First-principles data

Within r2SCAN+rVV10, ZrO2 with the monoclinic P21/c structure and dual cation substitution by Y (6.25%) and Mo (3.12%) (fully relaxed, single Zr29Y2MoO64 SQS) (remark: not checked against measurements) is found to have a mean optical dielectric constant of 4.96. Within DFT (PBEsol), tetragonal (P42/nmc) ZrO2 with Al on 12.5% of the cation sites and compensating vacancies on 3.12% of the O sites (clamped to the polar phase's (001) plane at -2% biaxial strain, in its own lowest orientation, one quasi-random Zr28Al4O62 cell) (remark: not checked against measurements; the tetragonal cell is distorted, and is tetragonal only on average) is found to have a mean optical dielectric constant of 5.27.